Computed values

r2SCAN+rVV10 with HSE06 band edges gives Fm-3m Cu(110) on R-3c AlF3(01-12) (remark: this method failed a lab check: a barrier's change between two metals on one substrate) a Schottky barrier to the conduction band of 2.01 eV and a Schottky barrier to the valence band of 8.74 eV. r2SCAN with hybrid band edges gives Hf<sub>0.6</sub>Ti<sub>0.4</sub>O<sub>1.45</sub>N<sub>0.36</sub>/ML MoS<sub>2</sub> (remark: a learned potential made the glass; this method failed its lab check) a conduction band discontinuity (barrier for electrons) of 1.142 eV and a valence band discontinuity (barrier for holes) of 0.796 eV. r2SCAN+rVV10 with HSE06 band edges gives an orthorhombic PtGe<sub>2</sub>(110) contact to cubic SrTiO<sub>3</sub>(100) (remark: this method failed a lab check: a barrier's change between two metals on one substrate) a Schottky barrier to the conduction band of 0.34 eV and a Schottky barrier to the valence band of 2.99 eV. r2SCAN with HSE06 band edges gives a film of TaNi<sub>2</sub>Ga on BAs(001) (remark: this method failed its lab check) a Schottky barrier to the conduction band of 1.41 eV and a Schottky barrier to the valence band of 0.35 eV. r2SCAN+rVV10 with HSE06 band edges gives a tetragonal NbP(001) contact to cubic GaN(110) (remark: this method failed a lab check: a barrier's change between two metals on one substrate) a Schottky barrier to the conduction band of 0.94 eV and a Schottky barrier to the valence band of 2.07 eV. r2SCAN with HSE06 band edges predicts that V2B3 on Cd2SeTe(001) (remark: this method failed its lab check) has a Schottky barrier to the conduction band of -0.34 eV and a Schottky barrier to the valence band of 1.44 eV. r2SCAN with HSE06 band edges gives the ErH₂–4H-SiC(0001) interface (remark: this method failed its lab check; 4f levels left out) a Schottky barrier to the conduction band of 0.93 eV and a Schottky barrier to the valence band of 2.20 eV. r2SCAN with HSE06 band edges gives a film of TiB<sub>2</sub> on GaN(000-1) (remark: this method failed its lab check) a Schottky barrier to the conduction band of 0.20 eV and a Schottky barrier to the valence band of 2.95 eV. r2SCAN with HSE06 band edges gives Be4B on GaN(10-10) (remark: this method failed its lab check) a Schottky barrier to the conduction band of 0.54 eV and a Schottky barrier to the valence band of 2.61 eV. r2SCAN+rVV10 with HSE06 band edges gives a hexagonal HfB<sub>2</sub>(11-20) contact to tetragonal Cu<sub>2</sub>ZnGeSe<sub>4</sub>(001) (remark: this method failed a lab check: a barrier's change between two metals on one substrate) a Schottky barrier to the conduction band of 0.37 eV and a Schottky barrier to the valence band of 0.42 eV. r2SCAN+rVV10 with HSE06 band edges predicts that a film of Zr(0001) on trigonal boria-type B<sub>2</sub>O<sub>3</sub>(01−11) has a Schottky barrier to the conduction band of 3.23 eV. HSE06 predicts that F interstitial at the Al(001)/Si(001) interface (sheet concentration of 1.69×10¹⁴ atoms/cm²) (remark: another sort of site lies lower; a lone dopant may differ; an idealized interface; the same calculation in r2SCAN failed its lab check) has an n-type Schottky barrier height of 0.86 eV and a p-type SBH of 0.29 eV. r2SCAN+rVV10 with HSE06 band edges predicts that Fm-3m Au(110) on R-3m CaGa2As2(11-20) (remark: this method failed a lab check: a barrier's change between two metals on one substrate) has a Schottky barrier to the conduction band of 0.77 eV and a Schottky barrier to the valence band of -0.37 eV. r2SCAN+rVV10 with HSE06 band edges predicts that a rhombohedral PdCoO<sub>2</sub>(01-12) contact to orthorhombic KO(110) (remark: this method failed a lab check: a barrier's change between two metals on one substrate) has a Schottky barrier to the conduction band of 2.88 eV and a Schottky barrier to the valence band of 1.36 eV. r2SCAN with HSE06 band edges gives a film of VPt<sub>2</sub> on 6H-SiC(0001) (remark: this method failed its lab check) a Schottky barrier to the conduction band of 1.52 eV and a Schottky barrier to the valence band of 1.39 eV. r2SCAN+rVV10 with HSE06 band edges predicts that Fm-3m Co2FeAl(110) on P43212 Cu2S(100) (remark: this method failed a lab check: a barrier's change between two metals on one substrate) has a Schottky barrier to the conduction band of 0.70 eV and a Schottky barrier to the valence band of 0.61 eV. When Na on GaP is measured, the Schottky barrier for holes is 1.1 eV ((110) face, laterally homogeneous, image-force corrected, I/V). r2SCAN with HSE06 band edges gives Na on GaP(110) (remark: this method failed a lab check: a barrier's change between two contacts on one III–V crystal; this method failed a lab check: a barrier's change between two nitrides or other such compounds on Si or Ge) a Schottky barrier to the conduction band of 1.03 eV and a Schottky barrier to the valence band of 1.21 eV. r2SCAN with HSE06 band edges gives TiSi2 on AlSb(001) (remark: this method failed a lab check: a barrier's change between two contacts on one III–V crystal; this method failed a lab check: a barrier's change between two nitrides or other such compounds on Si or Ge) a Schottky barrier to the conduction band of 0.83 eV and a Schottky barrier to the valence band of 0.74 eV. r2SCAN+rVV10 with HSE06 band edges gives Ti(0001) on BN(110) (zinc blende structure) a Schottky barrier to the conduction band of 3.16 eV. r2SCAN with hybrid band edges gives Ti<sub>0.8</sub>B<sub>0.2</sub>O<sub>1.63</sub>N<sub>0.18</sub>/ML WS<sub>2</sub> (remark: a learned potential made the glass; this method failed its lab check) a conduction band discontinuity (barrier for electrons) of 0.033 eV and a valence band discontinuity (barrier for holes) of 2.101 eV. HSE06 predicts that P in place of Si at the interface of C54-TiSi2(010) on Si(001) (1.35×10¹⁴ per cm²) (remark: a nearly equal site gives another shift; an idealized interface; the same calculation in r2SCAN failed its lab check) has an n-type Schottky barrier height of 0.38 eV and a p-type SBH of 0.77 eV. r2SCAN with HSE06 band edges predicts that TaCr2 on AlGaAs2(001) (remark: this method failed its lab check) has a Schottky barrier to the conduction band of 1.04 eV and a Schottky barrier to the valence band of 0.70 eV. r2SCAN+rVV10 with HSE06 band edges predicts that a tetragonal Pd<sub>4</sub>Se(001) contact to cubic MgS(100) (remark: this method failed a lab check: a barrier's change between two metals on one substrate) has a Schottky barrier to the conduction band of 2.00 eV and a Schottky barrier to the valence band of 1.84 eV. r2SCAN with HSE06 band edges gives a film of WNi<sub>4</sub> on O-terminated diamond(100) (remark: this method failed its lab check) a Schottky barrier to the conduction band of 3.76 eV and a Schottky barrier to the valence band of 1.53 eV. r2SCAN+rVV10 with HSE06 band edges predicts that a cubic LaNi<sub>2</sub>(111) contact to trigonal TiS<sub>2</sub>(0001) (remark: this method failed a lab check: a barrier's change between two metals on one substrate) has a Schottky barrier to the conduction band of 0.23 eV and a Schottky barrier to the valence band of 0.38 eV. r2SCAN with HSE06 band edges gives a film of ErPt<sub>3</sub> on 4H-SiC(000-1) (remark: this method failed its lab check; 4f levels left out) a Schottky barrier to the conduction band of 1.16 eV and a Schottky barrier to the valence band of 1.97 eV. r2SCAN with hybrid band edges, after melting in r2SCAN predicts that HfO<sub>2</sub>/SiGe (remark: this method failed its lab check) has a conduction band discontinuity (barrier for electrons) of 1.958 eV and a valence band discontinuity (barrier for holes) of 3.394 eV. r2SCAN+rVV10 with HSE06 band edges predicts that P63/mmc Hf(10-10) on P-3m1 La2O2Se(01-11) (remark: this method failed a lab check: a barrier's change between two metals on one substrate) has a Schottky barrier to the conduction band of 0.37 eV and a Schottky barrier to the valence band of 2.89 eV. HSE06 gives In in place of Ge or Si at the interface of C49-TiSi2(010) on Si0.5Ge0.5(001) (1.62×10¹⁴ per cm²) (remark: a nearly equal site gives another shift; an idealized interface; the same calculation in r2SCAN failed its lab check) an n-type Schottky barrier height of 0.80 eV and a p-type SBH of 0.13 eV. r2SCAN+rVV10 with HSE06 band edges gives Pm-3n W(100) on R-3 CaMgC2O6(10-14) (remark: this method failed a lab check: a barrier's change between two metals on one substrate) a Schottky barrier to the conduction band of 2.61 eV and a Schottky barrier to the valence band of 4.58 eV. HSE06 gives N in place of Si at the interface of NiSi(010) on Si(001) (1.69×10¹⁴ per cm²) (remark: another sort of site lies lower; a nearly equal site gives another shift; a lone dopant may differ; an idealized interface; the same calculation in r2SCAN failed its lab check) an n-type Schottky barrier height of 0.83 eV and a p-type SBH of 0.32 eV. r2SCAN+rVV10 with HSE06 band edges gives monolayer PdS2 on Re(0001) (remark: the sheet didn't stay whole; this method failed a lab check: a barrier's change between two contacts, against spectra) a Schottky barrier to the conduction band of 1.096 eV and a Schottky barrier to the valence band of 1.141 eV.